First-principles data

crystal & system & functional & remark & result \\
\hline
the reaction CH3C(CH2)CH3* → CH3C(CH)CH3* + H* on Ru(10-15) & - & r2SCAN+rVV10//rev-vdW-DF2 & not checked against measurements & reaction energy (each species adsorbed separately) -0.13 eV \\
CH$_{3}$CHCHCH$_{2}$* → CH$_{2}$CHCHCH$_{2}$* + H* on Mo(110) & - & rev-vdW-DF2 & not checked against measurements & reaction energy (each species adsorbed separately) -0.53 eV \\
amorphous HfO$_{2}$ with 6.7 OH/nm² & reaction O-H* + HfCp(NMe2)3 → O-Hf(C5H5)(NMe2)2* + HNMe2 (HfCp(NMe2)3 = (cyclopentadienyl)tris(dimethylamido)hafnium) at a full inhibitor layer of pyrrole (bound by pyrrole + OH* → C4H4N* + H2O; 3.3 per nm²), less one molecule per cell,, 1.19 nm² supercell & ωB97M-V//r2SCAN+rVV10 & not checked against measurements; a spectator ligand has slipped on or left its metal; one patch of a glass that a learned potential made & reaction energy (from the separated reactants to the adsorbed products) -0.51 eV \\
CH$_{3}$CH$_{2}$CH$_{2}$* → CH$_{3}$CH$_{2}$CH* + H* step on the Si-terminated PtSi(011) slab (axes b < a < c) & - & rev-vdW-DF2 & not checked against measurements & reaction energy (each species adsorbed separately) 0.75 eV \\
reaction Ti(NH2)CpCl2* → TiCpCl2* + NH2* on N/Ti-terminated TiN(100) & - & RPBE//rev-vdW-DF2 & this method puts whole depositions too far uphill & reaction energy (each species adsorbed separately) 0.16 eV \\
amorphous Si$_{2}$N$_{2}$O network & reaction Si-N + HF → Si-F + H-N of one molecule with one Si-N bond, scissile bond of 1.63 Å chosen to give a low-energy transition structure, attacked Si center bearing 3 N and 1 O, departing N 2-fold coordinated by Si with a bond angle of 126° & rev-vdW-DF2 on r2SCAN+rVV10 geometries & the same calculation in r2SCAN+rVV10 missed its lab check on reaction energies; a learned potential made the glass; the molecule splits at another bond first; the attacked bond doesn't fully break & reaction energy (from the free gas and the empty glass, negative if favourable) -0.72 eV \\
bare β-Si3N4(0001) & reaction ZnEt2 → ZnEt* + Et* (dissociative adsorption), 1.50 nm² supercell & HSE06-D3(BJ)//r2SCAN+rVV10 & not checked against measurements & reaction energy (from the separated reactants to the product) -4.28 eV; reaction energy (from the separated reactants to the product, at the best site found) -4.37 eV \\
α-cristobalite SiO2(101) with 4.9 single silanols per nm² & reaction O-[C3H9Si]* + Ru(EtCp)2 → O-Ru(EtCp)* + [C3H9Si]EtCp (Ru(EtCp)2 = bis(ethylcyclopentadienyl)ruthenium) at a full inhibitor layer of (dimethylamino)trimethylsilane (bound by SiMe3(NMe2) + H* → SiC3H9* + C2H7N; 2.5 per nm²), less one molecule per cell,, 1.63 nm² cell & rev-vdW-DF2//r2SCAN+rVV10 & not checked against measurements & reaction energy (from the separated reactants to the adsorbed products) 2.51 eV \\
surface reaction BHOC(CH$_{3}$)(CHC(CH$_{3}$)(O))_ads → acac_ads + BH_ads on Rh(111) & acac: acetylacetonate & optB88-vdW//rev-vdW-DF2 & not checked against measurements & reaction energy (each species adsorbed separately) 0.57 eV \\
the reaction CH3CN* + O* → CH2CN* + OH* on Cu(111) & - & optB88-vdW//rev-vdW-DF2 & not checked against measurements & reaction energy (each species adsorbed separately) 0.02 eV \\
dissociation of adsorbed IrF into adsorbed Ir and F on Ir(111) with 16.5 preadsorbed Si atoms per nm² & surface cell area 1.03 nm² & optB88-vdW//rev-vdW-DF2 & this method puts whole depositions too far uphill; the surface itself rearranges; the layer rearranges into a lower form than its reference; the layer has a lower arrangement that the search missed; the layer is metastable & reaction energy (each species adsorbed separately) -1.55 eV \\
CH$_{3}$NC(CH$_{3}$)NC* → CH$_{2}$NC(CH$_{3}$)NC* + H* on Ni(111) & - & optB88-vdW//rev-vdW-DF2 & not checked against measurements & reaction energy (each species adsorbed separately) 0.13 eV \\